Simulation summary

transition-state theory with Eckart tunneling on CCSD(T)//ωB97X-D3(BJ) predicts that the gas-phase protolysis InCl3 + HI → InCl2I + HCl (remark: the same calculation in ωB97M-V missed its lab check on rates; overstated, as the saddle lies below the reactants; its basis overbinds saddles with such heavy atoms, so the barrier is probably too low) has a log10 of the high-pressure-limit rate constant (cm³ molecule⁻¹ s⁻¹) at 100 °C of -11.0, a log10 of the high-pressure-limit rate constant (cm³ molecule⁻¹ s⁻¹) at 200 °C of -11.4, a log10 of the high-pressure-limit rate constant (cm³ molecule⁻¹ s⁻¹) at 300 °C of -11.7 and a log10 of the high-pressure-limit rate constant (cm³ molecule⁻¹ s⁻¹) at 400 °C of -11.8.

PBE0-D3(BJ)//ωB97X-D3(BJ) gives the gas-phase EI fragmentation RuH(CO)2 + e⁻ → [Ru(CO)2]⁺ + H + 2e⁻ (remark: not checked against measurements) a thermochemical reaction threshold ΔE(0 K) of 10.09 eV.

rev-vdW-DF2 on r2SCAN+rVV10 geometries predicts that Pt/GaS monolayer with one upper-face S monovacancy (one Pt atom, no substrate) (remark: the same calculation in r2SCAN+rVV10 missed its lab check; the path crosses beside the opening) has an energy at the top of the pass-through barrier, relative to the atom far from the sheet of -2.95 eV and an energy at the through-sheet saddle point with respect to an adatom on the defect-free sheet of 0.59 eV.

rev-vdW-DF2//r2SCAN+rVV10 predicts that the reaction Ru(tmm)(CO)3 → Ru(tmm)(CO)2* + CO* (Ru(tmm)(CO)3 = tricarbonyl(trimethylenemethane)ruthenium) at a full inhibitor layer of trichloro(propyl)silane (bound by Si(nPr)Cl3 → SiC3H7Cl2* + Cl*; 1.7 per nm²), less one molecule per cell, on clean (100)-oriented TiN surface (A = 1.78 nm² per cell) (remark: not checked against measurements; its electronic state is in doubt) has a final-state energy with products adsorbed, relative to reactants at infinite separation of -0.63 eV.

r2SCAN+rVV10 gives the reaction RuO4 → RuO3* + O* at a full inhibitor layer of butanal (bound by butanal → C4H7O* + ½ H2; 3.8 per nm²) on bare Ru(0001) (1.57 nm² cell) (remark: the inhibitors move aside, over an unknown barrier) a Bader charge of the reacting O atom at the transition state of -0.94 e.

LAK on r2SCAN geometries predicts that an In atom (bonded to 5 O; 3.70 Å from the defect) at an O vacancy holding one H (charge +1; as H on metal; the missing O was bonded to 1 In, 1 Ga and 1 Zn; nearest metals Ga at 1.8 Å, Zn at 1.9 Å, In at 2.2 Å, In at 3.5 Å and Ga at 3.5 Å) in amorphous In-Ga-Zn oxide (In:Ga:Zn = 2:1:2) (remark: such values missed their lab check, which had only other elements; a learned potential made the glass) has a ¹¹⁵In quadrupolar coupling constant C_Q of -235 MHz.

DFT-r2SCAN predicts that a Zn atom (bonded to 4 O; to 5 O without the defect; 2.49 Å from the defect) at an O vacancy (charge 0; the missing O was bonded to 2 In, 1 Ga and 1 Zn; nearest metals Ga at 2.0 Å, Zn at 2.5 Å, In at 2.6 Å, In at 2.9 Å and Zn at 3.3 Å) in amorphous InGaZnO4 of low density (4.75 g/cm³) (remark: not checked against measurements; a learned potential made the glass; with the core hole its sign may differ) has a Zn 1s binding energy shift in the initial-state approximation, relative to the Zn mean in the pristine film of 0.50 eV and an initial-state chemical shift of the Zn 1s XPS binding energy from the same atom's defect-free value of 0.44 eV.

DFT-r2SCAN gives Be substituting for Hf in baddeleyite-type HfO2 (spin state with total moment 0 μB for defect charge 0 and 1 μB for defect charge -1, metastable form of the defect at charge -1) (remark: it has rearranged away from the named sites; the same atoms are lower as another defect; one charge is never the lowest (negative U); one vibration describes it poorly; such values missed their lab check) an effective phonon frequency ħΩ for charge state 0 in the 0/-1 configuration coordinate diagram of 78 meV, a Huang–Rhys factor S for relaxation in charge state -1 from the geometry of charge state 0 of 120 and an effective phonon frequency ħΩ for charge state -1 in the 0/-1 configuration coordinate diagram of 31 meV.

HSE06 ΔSCF on r2SCAN+rVV10 geometries gives a Cl atom (bonded to 2 Zr of the surface) of reacted Cl2 (split into Cl (on O) and Cl (on Zr)) on bare m-ZrO2(-111) surface (at a coverage of 0.75/nm²) (remark: its lab check passed, but had no case like this; other products may be lower) a binding energy E_b of the chlorine 2p3/2 level with respect to the vacuum level of the surface without adsorbates (calibrated to one measured line) of 203.25 eV.

ωB97X-D3(BJ) gives the gas-phase reaction Si(CH3)2(N(CH3)2)2 + Si(OCH3)(OSiH3)3 → Si(CH3)2(OCH3)(N(CH3)2) + Si(OSiH3)3(N(CH3)2) (second reactant: a molecular model of a methoxy group; surface modeled: silica) a first reactant's reacting Si–N bond length of 1.73 Å, a MBO(Si–N) for the reacting bond in the first reactant of 1.09, a net charge on the Si atom in reactant 1 by Hirshfeld partitioning of 0.43 e, a reacting Si-O bond distance in reactant 2 of 1.62 Å, a Mayer's bond order for the reacting silicon-oxygen bond in the second-listed reactant of 1.24 and a Hirshfeld atomic charge of Si at the reaction center in reactant 2 of 0.6 e.

r2SCAN+rVV10//rev-vdW-DF2 gives the dissociation of adsorbed N2H4 into 2 adsorbed NH2 on Rh(111) at an acac precoverage of 1.3 nm⁻² (1.57 nm² cell, acac: acetylacetonate) (remark: the same calculation in rev-vdW-DF2 missed its lab check on clean surfaces' barriers; the slab's lower magnetic state isn't used; the clean surface's cell may differ in width) a TS energy shift, covered minus clean surface, gas-referenced of -0.13 eV.

PBEsol ΔSCF on r2SCAN geometries predicts that Sb on Al's site in α-Al2O3 (space group R-3c) (charge -2, atom: Al with 6 O at 1.88 to 2.21 Å, 2.7 Å from the defect) (remark: such values missed their lab check, which had only other elements; less sure, as charge may have moved towards the hole) has a binding-energy shift of the Al 2p photoemission peak from its position in the defect-free material of -0.97 eV.

PBEsol at r2SCAN's lattice predicts that a Sn–H defect pair (Sn_Ga–H_i) in beta-Ga2O3 (space group C2/m) (charge 0, at a 6-fold site of Ga, Cs symmetry, local vibrational mode: the 3rd highest of 3, a bend or wag of H across its bonds to Ga and Ga) has a harmonic frequency of 988 cm^-1.

DFT-HSE06 gives Mg substituting for Al in CuAu-I GaAlAs2 (atomically ordered alloy) (remark: not checked against measurements) a highest stable charge q of 0.00 e and a lowest stable charge state of -1 e.

DFT-HSE06 gives N on O's site in amorphous In-Zn oxide (In:Zn = 1:2) (at an O site originally bonded to Zn at 1.88 Å, Zn at 1.92 Å, Zn at 1.94 Å, Zn at 2.12 Å, Fermi level at the conduction band minimum, against ½N2 and ½O2) (remark: a learned potential made the glass; not checked against measurements, and a related check on crystals missed; one site in one model) a defect formation energy, q = +1 of 5.18 eV and a defect formation energy, q = -1 of 4.37 eV.

HSE06 on r2SCAN geometries predicts that an O atom (bonded to 1 In, 1 Ga and 2 Zn at 1.85 to 2.21 Å) in amorphous In-Ga-Zn oxide (In:Ga:Zn = 1:1:2) (defect-free, quenched sample 1) (remark: such values missed their lab check; a learned potential made the glass) has a ¹⁷O C_Q of 3.74 MHz.

RPBE at r2SCAN's lattice gives Se on Si's site next to interstitial F in diamond cubic Si (space group Fd-3m) (charge +1, C1 symmetry) a bond length r(F–Si) at the defect centre (64-site cell, one-point Brillouin-zone sampling) of 1.641 Å.

RPBE predicts that N in an interstitial site at the Si-terminated 3C-SiC(111)/Si-terminated CoSi2(111) coincidence boundary (one solute atom per 1.10 nm², with SiC strained 1.5% and 1.5% to fit a 9:13 surface-cell match at 13.9° rotation) (remark: the same calculation in r2SCAN missed its lab check; an idealized interface, with no sites tried inside the SiC; includes a transfer of charge that parted faces wouldn't have) has a change in ideal work of separation per segregant atom, Rice-Wang thermodynamic model, segregant on the SiC fracture surface (negative if embrittling) of -0.78 eV.

DFT-r2SCAN predicts that S at the Mo(110)/bcc Ta(110) coincidence interface (substituting on the most compressed Mo site, one solute atom per 0.63 nm², matched at 9:8 surface cells, rotated by 19.5°, Ta strained by 1.1% and 1.1%) (remark: not checked against measurements; an idealized interface, with no sites tried inside the Ta; an atom of the conductor has entered the other material) has a segregation energy relative to a substitutional site in bulk Mo (negative = favorable segregation) of -0.08 eV.

a mean-field microkinetic model on rev-vdW-DF2 (worse than guessing on published processes) predicts that thermal ALD of Al3Ti on Al-terminated Al3Ti(110) from TiBr4, then Al(N(CH3)2)3, then H2 (doses: 10 Pa for 2 s then 100 Pa for 10 s then 100 Pa for 10 s, with 5 s purges) (remark: this model missed its lab check; saturation is unsure, as dense layers rebuild the surface; no growth of Al3Ti, with solid TiC favoured; that may be false, as this functional puts deposition too far uphill; not yet steady; the outcome rests on a by-product's vapour pressure, which is very unsure) has a net GPC (Al, 200 °C) of -0.068 atoms/nm² and a net GPC (Ti, 200 °C) of 0.00 atoms/nm².

PBEsol ΔSCF on r2SCAN+rVV10 geometries predicts that a surface N atom (bonded to 3 Si, and to Al of the adsorbate; 0.1 Å below the adsorbate-free surface's top heavy atom) beside reacted AlMe2Cl (split into CH3Al (on N), CH3 (on Si) and Cl (on Si)) on bare β-Si3N4(10-10) (coverage 0.76 per nm²) (remark: its lab check passed, but had no case like this; other products may be lower) has a binding energy E_b of the nitrogen 1s level with respect to the vacuum level of the surface without adsorbates (calibrated to one measured line) of 404.28 eV and an E_B(N 1s) − E_B(substrate N 1s) of 0.62 eV.

r2SCAN-D4//ωB97X-D3(BJ) predicts that the gas-phase dissociative ionization e⁻ + Ge(OH)(acac) → Ge(acac)⁺ + OH + 2 e⁻ (acac: acetylacetonato) (remark: not checked against measurements) has a thermochemical reaction threshold ΔE(0 K) of 9.86 eV.

B2GP-PLYP-D3(BJ)//ωB97X-D3(BJ) gives the gas-phase dissociation InMe(NCO) → In(NCO) + CH3 (remark: not checked against measurements) a 0 K bond dissociation energy of 0.54 eV.

transition-state theory on ωB97M-V//r2SCAN+rVV10 predicts that H2 adsorbed on amorphous SiO2 with 4.1 OH per nm², carrying the product of O-H* + Mo(C6H6)2 → O-Mo(C6H6)(C6H6·H)* (A = 1.45 nm² per cell) (remark: not checked against measurements; one patch of a glass that a learned potential made; the precursor's own reaction is doubtful; the slab has a lower form) has a lg(k_des/s⁻¹), molecular desorption, T = 350 °C of 13.1 and a lg(k_des/s⁻¹), molecular desorption, T = 450 °C of 13.1.